DFT results

r2SCAN+rVV10 gives K6CaI8 (space group Fm-3m, no. 225) an electron DOS effective mass of 0.35 m_e, an electron effective density of states (Nc) at room temperature of 5.1e+18 cm^-3, an energy separation to the next conduction band of 0.28 eV, a hole effective mass m_p* of 3.3 m_e, a m*_DOS,h of 6.0 m_e and a valence band effective density of states N_v at room temperature of 3.7e+20 cm^-3. r2SCAN shifted to the HSE06 gap predicts that CaPrO(BO3) (space group Pnma, no. 62) (remark: 4f levels left out) has a photon energy at which the direct absorption coefficient reaches 1 μm⁻¹ of 5.90 eV, a calculated energy difference ΔE (absorption onset minus band gap) of 0.38 eV, a photon energy at which the direct absorption coefficient reaches 10 μm⁻¹ of 7.05 eV, a direct absorption coefficient at 589 nm of 0.00 per μm and a photovoltaic efficiency limit of a 0.5 μm film from direct optical transitions of 0.0 %. r2SCAN+U predicts that Fr2MoF6 (space group I4/mmm) has a magnetic moment of 0.22 μB/atom. r2SCAN predicts that Ca3Au3Zn2 (space group Cmcm, no. 63) has a calculated band gap of 0.00 eV. r2SCAN predicts that VSbSe4 (space group C2/m, no. 12) has an average vanadium spin moment with its induced spin polarisation included of 1.54 Bohr magnetons. r2SCAN gives Na2H2P2O7 (space group Fddd, no. 70) an electric field gradient V_zz at Na of 0.97 ×10²¹ V/m², a Na-site field-gradient asymmetry parameter of 0.04, an unsigned quadrupole coupling constant (QCC) of Na of 2.45 MHz, a highest ν_NQR(Na) of 1.22 MHz, an electric field gradient V_zz at P of 5.12 ×10²¹ V/m² and a P-site field-gradient asymmetry parameter of 0.59. r2SCAN predicts that DyAuAl (space group Pnma, no. 62) has a mean atomic volume of 20.6 A^3/atom. r2SCAN predicts that ZrPtZn5 (space group P4/mmm, no. 123) has a wavelength at the reflectance minimum of 650 nm and a R at the reflectance dip of 46 %. r2SCAN predicts that Cu2AsS4 (space group I-42m) has an interband part of Im ε(ω) at a photon energy of 0.5 eV of 14, an interband part of Im ε(ω) at a photon energy of 0.75 eV of 4.9, an interband part of Im ε(ω) at a photon energy of 1 eV of 3.7, an interband part of Im ε(ω) at a photon energy of 1.25 eV of 1.7, an interband part of Im ε(ω) at a photon energy of 1.5 eV of 1.1 and an interband part of Im ε(ω) at a photon energy of 2 eV of 5.6. HSE06 gives Li2CaNb2O7 (space group Imm2, no. 44) a calculated minimum direct band gap of 4.41 eV and a calculated energy gap including spin-orbit interaction of 3.77 eV. r2SCAN shifted to the HSE06 gap gives Rb2Pu(BO3)2 (space group R-3m, no. 166) a photon energy at which the direct absorption coefficient reaches 1 μm⁻¹ of 3.32 eV, a calculated energy difference ΔE (absorption onset minus band gap) of 0.52 eV, a photon energy at which the direct absorption coefficient reaches 10 μm⁻¹ of 5.00 eV, a direct absorption coefficient at 589 nm of 0.00 per μm and a photovoltaic efficiency limit of a 0.5 μm film from direct optical transitions of 1.9 %. r2SCAN+rVV10 gives Tl5Ca3Br12 (space group P-62m, no. 189) a DOS(E_F) (with SOC) of 0.35 per eV per atom. r2SCAN gives Sc2Ru3Cu (space group R-3m, no. 166) a minimum ruthenium–copper bond distance d_min of 2.55 Å and a minimum scandium–ruthenium bond distance d_min of 2.98 Å. r2SCAN gives PdIn6Sn2 (space group Amm2, no. 38) a worst-axis resistivity scaling figure of merit ρ_0 × λ of 17.5 ×10⁻¹⁶ Ω m². r2SCAN predicts that Zr4RuRh (space group P4/mmm) (remark: metallic, and in good metals electrons carry most of the heat) has a κ_e (Wiedemann–Franz, 300 K) of 24 W m⁻¹ K⁻¹, a Pugh ratio (K/G) of 2.28, a v_l of 5.24 km/s, a S-wave velocity V_S of 2.76 km/s, an average acoustic velocity of 3.08 km/s, a Debye temperature of 343 K and a minimal lattice thermal conductivity (k_min) of 0.84 W m⁻¹ K⁻¹. r2SCAN predicts that La2Ni9Al16 (space group Immm, no. 71) has a lanthanum 5d density of states at the Fermi energy per eV per lanthanum atom of 0.54, a lanthanum 4f density of states at the Fermi energy per eV per lanthanum atom of 0.067, a nickel 3d density of states at the Fermi energy per eV per nickel atom of 0.30 and an aluminum 3p density of states at the Fermi energy per eV per aluminum atom of 0.21. r2SCAN+rVV10 gives BaScBi (space group I4/mmm) a reflectance (λ = 450 nm) of 37 %, a reflectance (λ = 550 nm) of 38 %, a reflectance (λ = 633 nm) of 37 % and a reflectance (λ = 650 nm) of 35 %. r2SCAN gives Ba2CeBiO6 (space group R-3, no. 148) a heat of formation of -2.68 eV/atom. r2SCAN+U gives CoSn(PO4)2 (space group P2_1/m, no. 11) an effective mass of electrons along the crystallographic b axis of 0.43 m_e, a conduction-band effective mass at 2° from the normal to the (001) plane of 0.79 m_e and an electron effective mass along a direction 2° from [100] of 0.86 m_e. HSE06 predicts that C14H10Cl2N2 (space group P2_1/c, no. 14) has a calculated minimum direct band gap of 3.21 eV and a calculated energy gap including spin-orbit interaction of 3.05 eV. r2SCAN predicts that Mn3FeAs2 (space group Ibam) has a Bader volume averaged over Mn sites of 12.0 Å³, a Bader volume averaged over Fe sites of 11.9 Å³ and a Bader volume averaged over As sites of 21.2 Å³. r2SCAN predicts that BaSr2Mg (space group I4/mmm, no. 139) has a per-atom electron population of the occupied Ba(5p) states of 6.0 and a centroid of the occupied Ba 5p PDOS (E_F = 0) of -14.34 eV. r2SCAN+rVV10 shifted to the HSE06 gap gives MnInSn2S5 (space group P21) a calculated energy difference ΔE (absorption onset minus band gap) of 0.26 eV, a photon energy at which the direct absorption coefficient reaches 10 μm⁻¹ of 1.36 eV, a direct absorption coefficient at 589 nm of 7.6 per μm and a photovoltaic efficiency limit of a 0.5 μm film from direct optical transitions of 15.4 %. r2SCAN predicts that Pb2V2O7 (space group P21/c) has an elastic constant C11 of 89.0 GPa, an elastic constant C12 of 14.2 GPa, an elastic constant C13 of 29.4 GPa, an elastic constant C22 of 83.6 GPa, an elastic constant C23 of 33.9 GPa and an elastic constant C33 of 114 GPa.